Computed values

- bimolecular gas-phase exchange NbCl5 + AlI3 → NbCl4I + AlClI2: ωB97X-D3(BJ) Nb–Cl interatomic distance for the bond that reacts in the first reactant 2.30 Å, Mayer bond order (MBO) of the reactive Nb–Cl bond in the first reactant 1.13, first reactant's Hirshfeld charge on niobium 0.74 e, separation between the Al and I atoms of the second reactant's reacting bond 2.43 Å, Mayer bond order of the second reactant's reacting aluminum–iodine bond 1.29, q_Hirshfeld(Al) in reactant 2 0.35 e
- gaseous NbF5, 10 Pa in 100 Pa of N2: CCSD(T)//PBE0-D3(BJ) (remark: not checked against measurements) log10 of the thermodynamic equilibrium fraction of formula units found as monomers at T = 100 °C -1.6, log10 of the thermodynamic equilibrium fraction of formula units found as monomers at T = 200 °C 0.0, log10 of the thermodynamic equilibrium fraction of formula units found as monomers at T = 300 °C 0.0, log10 of the thermodynamic equilibrium fraction of formula units found as monomers at T = 400 °C 0.0
- low-density a-InGaZnO4 (ρ = 4.75 g/cm³), In atom (neighbours O at 2.07, 2.10, 2.14, 2.22 and 2.24 Å; nearest metal Zn at 3.17 Å; 4.54 Å from the defect) at an O vacancy (charge +1; the missing O was bonded to 2 In and 1 Ga; nearest metals Ga at 1.8 Å, In at 2.3 Å, In at 2.6 Å, Zn at 2.7 Å and Ga at 3.1 Å): r²SCAN (remark: a learned potential made the glass; this form is never the stable one in HSE06) s-projected atomic spin population (PAW sphere) 0.003 electrons, p-electron spin moment of the atom within its PAW sphere 0.001 electrons, d-projected spin population within the atomic PAW sphere 0.000 electrons
- layer of adsorbed CH3C(NCH3)2 on the Al/Rh-terminated RhAl(110) slab, 1.01 nm² cell, Me-amd: N,N'-dimethylacetamidinate: optB88-vdW//rev-vdW-DF2 (remark: not checked against measurements) average formation energy per adsorbate at a coverage of 1.0 nm⁻², relative to gas-phase CH4, NH3 and H2 3.02 eV, average formation energy per adsorbate at a coverage of 2.0 nm⁻², relative to gas-phase CH4, NH3 and H2 3.03 eV, average formation energy per adsorbate at a coverage of 3.0 nm⁻², relative to gas-phase CH4, NH3 and H2 3.07 eV, average formation energy per adsorbate at a coverage of 4.0 nm⁻², relative to gas-phase CH4, NH3 and H2 3.30 eV
- the reaction MoOCl2* → MoOCl* + Cl* on Mo(110): harmonic transition-state theory on r²SCAN+rVV10//rev-vdW-DF2 (remark: the same calculation in rev-vdW-DF2 missed its lab check on barriers) log10 of the forward rate constant in s⁻¹ at 200 °C 11.7, log10 of the forward rate constant in s⁻¹ at 300 °C 11.8, log10 of the forward rate constant in s⁻¹ at 400 °C 11.9, log10 of the site-normalized backward rate constant in s⁻¹ at unit coverages, 300 °C 5.9
- monoclinic zirconium dioxide, N_{O}, charge 0, spin 1/2, on the O site with 3 Zr at a mean 2.09 Å, about C1 symmetry, nucleus: Zr with 6 O at 2.05 to 2.27 Å and 1 N at 2.12 Å, 2.12 Å from the atom with the most spin: HSE06 (remark: this charge is never the stable one) C_Q(⁹¹Zr) 25.1 MHz, η_EFG 0.82, net spin within the atom's Voronoi cell -0.003 electrons, s-projected spin magnetization within the atom's PAW sphere -0.003 electrons, d-orbital spin population in the atom's PAW sphere -0.006 electrons, f-electron spin density integrated over the atomic PAW sphere 0.001 electrons
- gaseous RhOI2⁻, triplet, anion of: diiodooxorhodium: ωB97X-D3(BJ) Rh–O distance 1.676 Å, r(Rh-I) (center to ligand) 2.613 Å, angle I-Rh-I 146 °, I–Rh–O angle 107 °
- bare Cu(111), RuO4 adsorbed on a full inhibitor layer of ethanethiol (bound by EtSH → C2H5S* + ½ H2; 6.1 per nm²), 1.48 nm² cell: rev-vdW-DF2//r²SCAN+rVV10 (remark: not checked against measurements; the adsorbed precursor is ionized, so this holds only at about one per cell) adsorption energy of the intact molecule, negative when bound -0.85 eV
- gas-phase dissociative electron attachment e⁻ + Ta(NEt)Br3 → Ta(NEt)Br2⁻ + Br: ωB97M-V//ωB97X-D3(BJ) (remark: not checked against measurements; a ground state's spin is unsure; spin-contaminated) E_th (thermochemical, 0 K) 2.60 eV
- amorphous In-Ga-Zn oxide (In:Ga:Zn = 3:1:1), O atom (bonded to 4 In; 3.45 Å from the defect) at an O vacancy (charge 0; the missing O was bonded to 3 In and 1 Ga; nearest metals In at 2.1 Å, In at 2.1 Å, Ga at 2.2 Å, In at 2.4 Å and In at 2.6 Å): r²SCAN (remark: such values missed their lab check; a learned potential made the glass; it may ionize in a larger cell) ¹⁷O QCC (C_Q) -2.73 MHz, quadrupolar asymmetry 0.23
- Si0.5Ge0.5(100)(2×1) with one Cl per dimer atom, etch step (*Ge)(*Si)SiCl2 + HCl(g) → (*Ge)SiCl3 + *SiH (HCl breaking the Si-Si back bond; once the site has reacted with 1 Cl2), 1.22 nm² cell: HSE06-D3(BJ)//r²SCAN+rVV10 with a ωB97M-V cluster correction (remark: r2SCAN+rVV10 missed its lab check on barriers; includes the strain of a crowded layer; one random arrangement of the alloy) activation energy from the adsorbed state 1.86 eV, energy of the transition state relative to the isolated reactants 1.69 eV, transition-state energy relative to the final state, E_TS − E_FS 2.90 eV, overall barrier (largest rise from any state to a later one) 1.86 eV
- amorphous In-Ga-Zn oxide (In:Ga:Zn = 1:1:4), Ga atom (bonded to 4 O at 1.84 to 1.87 Å), defect-free, quenched sample 4: HSE06 on r²SCAN geometries (remark: such values missed their lab check; a learned potential made the glass) C_Q(⁷¹Ga) 8.5 MHz